Calculated properties

DFT-PBEsol predicts that triclinic CaSn₂S₅ (#2) has a formation energy from the elements of -0.8 eV/atom.